Q: What does GGA-PBE give for Ta3Nb2C5 [I4/mmm]?
A: The formation energy from the elements is -0.63 eV/atom.

Task: estimate the GGA-PBE result for the (110) surface plane of Na3Pb2 [C2/m, monoclinic] (film 15.2 angstroms in thickness) (remark: doubtful).
Answer: N(E) within ~0.2 eV of E_F 0.495 states/eV per atom

Q: What does r²SCAN give for TiSSe [P3m1, trigonal]?
A: The N(E) within ~0.4 eV of E_F is 0.205 states/eV per atom.

Q: What does HSE give for Sn substituting for Sb in a sheet of Bi2Sb2SeTe5 (1 in 4)?
A: The theoretical E_gap (HOMO-LUMO) is 0.000 eV.

Task: estimate the GGA-PBEsol result for the (0001) surface of hcp Ru [P63/mmc] (8.5 Å film).
Answer: N(E) within ~0.2 eV of E_F 1.206 states/eV per atom

Task: estimate the GGA-PBE result for the (10-10) surface plane of ZnNiTe2 [P-3m1, trigonal] (film 3.7 angstroms in thickness) (remark: doubtful: it includes the strain energy of another functional's geometry).
Answer: γ_surf 0.23 J m⁻²

Q: What does GGA-PBEsol give for the (001) surface plane of scheelite hafnium germanate (film 7.8 angstroms in thickness)?
A: The CBM depth below vacuum is 3.90 eV.

Task: estimate the HSE06@PBE result for an atomically thin sheet of monoclinic indium(II) selenide [C2/m, monoclinic] (4L).
Answer: ionization potential (IP) 5.78 eV

Q: What does mBJ give for NaLaZr2O6 [Imm2, orthorhombic] (remark: doubtful)?
A: The directionally averaged hole effective mass (harmonic mean) is 2.304 m_e.

Q: What does r²SCAN give for Hf_{Zr} in ZrTiCoSi2 [I-4m2, tetragonal] (1 out of 5)?
A: The N(E) within ~0.4 eV of E_F is 0.581 states/eV per atom, the spin polarization near the Fermi level is 36.94 %, the net magnetic moment of the simulation cell (spin only) is 8.09 Bohr magnetons and the largest local spin magnetic moment μ_spin is 1.192 Bohr magnetons.

Task: estimate the WC result for the (100) surface plane of B27 titanium monosilicide (film 9.7 angstroms in thickness) (remark: doubtful: it includes the strain energy of another functional's geometry).
Answer: γ_surf 2.67 J m⁻²

Task: estimate the revTPSS result for Vac_{Mo}^{0} in a sheet of moly disulfide (+1.2% in-plane biaxial strain, 36-atom supercell).
Answer: ionization potential (IP) 5.74 eV

Task: estimate the GGA-PBE result for an atomically thin sheet of Bi2SSeTe (remark: doubtful).
Answer: CBM depth below vacuum 4.87 eV

Q: What does GGA-PBEsol give for ordered W0.6Mo0.4 [I4/mmm, tetragonal]?
A: The N(E) within ~0.2 eV of E_F is 0.507 states/eV per atom.

Q: What does GGA-PBEsol give for IrCo5 [Cmmm, orthorhombic]?
A: The formation energy from the elements is 0.05 eV/atom.

Task: estimate the GGA-PBE result for Cd2Al3CrS8 [R-3m, rhombohedral].
Answer: theoretical density 3.680 g cm⁻³, ⟨d_NN⟩ 2.449 Å, length of lattice vector a 7.306 Å, c 17.99 Å, average distance d_avg from Cr to the 6 nearest atoms 2.438 Å and average distance d_avg from Al to the 6 nearest atoms 2.444 Å

Task: estimate the GGA-PBE result for the (100) surface of HfZrSiGe [Pmn21] (3.8 Å film).
Answer: workfunction 3.99 eV

Q: What does PET-MAD-S 1.6 (machine-learned potential) give for Al5PAs4 [Imm2]?
A: The lowest zone-center optical phonon frequency (negative if imaginary) is 77.83 cm^-1.

Q: What does HSE06@PBE give for the (11-20) surface plane of high-pressure rhombohedral KO3Cl (film 11.4 angstroms in thickness)?
A: The CBM depth below vacuum is 0.77 eV.

Q: What does rev-vdW-DF2 give for an atomically thin sheet of Ga2PBr?
A: The workfunction is 5.52 eV.

Q: What does optB88-vdW give for the (010) surface plane of D011 nickel trialuminide (film 7.3 angstroms in thickness) (remark: doubtful: it includes the strain energy of another functional's geometry)?
A: The γ_surf is 1.67 J m⁻².

Task: estimate the GGA-PBE result for Lu2VAsS8 [I-4m2, tetragonal].
Answer: directionally averaged hole effective mass (harmonic mean) 1.224 m_e

Q: What does GGA-PBE give for the (100) surface plane of Cd3SeTe2 [Imm2, orthorhombic] (film 9.0 angstroms in thickness) (remark: doubtful: it includes the strain energy of another functional's geometry)?
A: The γ_surf is 0.20 J m⁻².

Task: estimate the r²SCAN result for a neutral Br vacancy in rutile-type CaBr2 [P42/mnm] (24-atom cell).
Answer: theoretical width of the largest electronic gap close to E_F 3.279 eV and theoretical E_gap (HOMO-LUMO) 0.872 eV

Task: estimate the rSCAN result for antifluorite disodium telluride.
Answer: theoretical band gap 2.62 eV

Q: What does GGA-PBE give for lutetium(III) fluoride [P-3m1, trigonal]?
A: The average volume per atom is 13.8 Å³/atom.

Task: estimate the r²SCAN result for LaNbInC [P6_3mc, hexagonal].
Answer: N(E) within ~0.4 eV of E_F 0.579 states/eV per atom

Task: estimate the GGA-PBE result for an atomically thin sheet of SnCuO2 (remark: doubtful).
Answer: N(E) within ~0.4 eV of E_F 0.328 states/eV per atom

Q: What does DFT-LDA give for Ge_{Si}^{0} in ordered Si0.5Ge0.5 [Iba2, orthorhombic] (calculated in a cell of 32 atoms)?
A: The N(E) within ~0.4 eV of E_F is 0.200 states/eV per atom.

In the lab, Al (Fm-3m) shows a mean surface energy of 0.98 J/m² (solid-vapor surface).
Q: What does GGA-PBEsol give for the (10-11) surface plane of aluminium [R-3m, rhombohedral] (film 17.5 angstroms in thickness)?
A: The γ_surf is 0.75 J m⁻².

Q: What does GGA-PBEsol give for Vac_{Cl}^{0} in Ca2AsCl [P3m1, trigonal] (biaxially strained by +1.5% in the (0001) plane (ordered-cell indices), supercell of 36 atoms) (remark: doubtful)?
A: The net magnetic moment of the simulation cell (spin only) is 1 Bohr magnetons.

Q: What does GFN1-xTB (tight binding) give for Nb3S4 [P6_3/m, hexagonal]?
A: The N(E) within ~0.4 eV of E_F is 0.744 states/eV per atom.